Calculated properties

formula, space group, system, method, remark, result, measured
SrIBr, P-3m1, -, r²SCAN, -, formation enthalpy -2.16 eV/atom, -
NaBa24N8F23, Cm, -, r2SCANh, -, magnetic moment 0.00 μB per atom, -
ZnSc3InGa4TiO15, P2_1, -, r²SCAN, -, clamped-ion dielectric permittivity ε(∞) 4.41; lowest optical phonon frequency at Γ 89 1/cm; highest optical phonon frequency for q → 0 including the nonanalytic term 732 1/cm, -
BaNd2In2O7, P4_2/mnm, -, HSE, 4f levels left out, calculated minimum direct energy gap 4.06 eV, -
Ti5Re3OsPd(111), P4/mmm, -, r²SCAN, -, surface energy γ 3.03 J/m², -
CdBeS2, P2_12_12_1, -, r2SCAN+rVV10, -, atomic volume 19.5 Å^3/atom, -
type-I clathrate Ge15P8Te4, -, -, GGA-PBEsol, -, elastic shear modulus 48 GPa; modulus of elasticity 120 GPa, -
SrLa2Y5NiBi6S2, P63mc, -, r2SCAN+rVV10, -, density 7.41 g/cm^3; cohesive energy Ec 4.80 eV/atom; total DOS at the Fermi energy 0.21 per eV per atom, -
Mg5Ta3N8(01-12), R-3m, -, r²SCAN, -, r2SCAN-calculated energy of nondissociative adsorption of H2 -0.07 eV, -
Ag2ZnGeTe4, I-4, -, HSE06+D3, -, calculated minimum direct energy gap 1.05 eV; calculated band gap with SOC 0.83 eV; density 6.17 g/cm^3; formation energy with respect to competing phases 20 meV/atom, -
MgCdTe2, P-4m2, -, G₀W₀@r2SCAN (with r2SCAN's spin-orbit coupling added), -, smallest direct bandgap in single-shot GW (G₀W₀) with spin–orbit effects 2.53 eV; calculated G₀W₀+SOC gap difference Eg(direct) − Eg(fundamental) 0.00 eV, -
Hg6GeS8, P-42m, -, evGW0 from r2SCAN, -, evGW0 direct band gap 1.22 eV, -
Ca3Ag3Mg4F17, Pmc21, -, r2SCAN+rVV10, -, calculated bandgap 2.93 eV, -
NaAg2Mg2Ga3S8, P2, -, HSE, -, atomic volume 22.4 Å^3/atom, -
Co3GaGe2, P6/mmm, "(20-21) surface, slab: large", r²SCAN, -, COOH adsorption energy using the regularized-restored SCAN (r²SCAN) functional -1.61 eV; HCOO adsorption energy using the regularized-restored SCAN (r²SCAN) functional -2.10 eV; E_ads(COOH) − E_ads(HCOO) (r2SCAN) 0.49 eV, -
Li2ScHfN3, R3m, -, r2SCANh, -, atomic volume 10.3 Å^3/atom, -
ZnBeTe2, I-42d, (110) surface, r²SCAN, -, VBM depth below vacuum 5.48 eV, -
Mg2Zn3TeS4, P2_1, -, r²SCAN, -, formation enthalpy -1.14 eV/atom, -
B2O3, I-43d, -, r²SCAN, -, elastic shear modulus 5 GPa; modulus of elasticity 12 GPa, "B2O3 (amorphous): shear modulus 6.8 GPa (glass, listed for glass transition range), Young's modulus 17 GPa"
La12AgTa3O28(110), P2/m, -, r²SCAN, may be polar, surface energy γ 1.00 J/m², -
RbLaGeSeS3, P2_1, -, r2SCAN+rVV10, -, density 3.99 g/cm^3; formation energy with respect to competing phases -8 meV/atom; cohesive energy Ec 4.50 eV/atom, -
Co4Sc3Cr2V3O16, P2, -, r²SCAN, -, bulk modulus K 180 GPa, -
NpB2C, R-3m, -, r²SCAN, -, atomic volume 11.4 Å^3/atom, -
CsAgTe, Cmcm, -, HSEsol, -, formation enthalpy -0.69 eV/atom, -
Ta7CuC8, Fm-3m, NM calculation, r²SCAN, -, formation enthalpy -0.40 eV/atom, -
LaAcO2(O2), C2/m, -, r2SCAN+rVV10, -, atomic volume 16.2 Å^3/atom, -
ilmenite-type LiNbO3, R-3, (0001) surface, r²SCAN, -, electron affinity (semilocal DFT) 2.45 eV; ionization potential (semilocal DFT) 6.97 eV, LiNbO3 (R3c): electron affinity 1.5 eV
LaWB4, Pbam, -, r2SCAN+rVV10, -, bulk modulus K 206 GPa, -
Cu(HSO4)2, P-1, -, r2SCAN+U+rVV10, the magnetic order is undecided, magnetic moment 0.00 μB per atom, -
Sr2GaTaO6, I4/m, -, HSE, -, calculated minimum direct energy gap 5.68 eV; calculated band gap with SOC 5.59 eV, -
FeB2, Cmcm, -, r²SCAN, -, density 6.09 g/cm^3; cohesive energy Ec 5.76 eV/atom; total DOS at the Fermi energy 0.247 per eV per atom, -
Nb3GaSi5(111), C2, -, r²SCAN, -, surface energy γ 2.08 J/m², -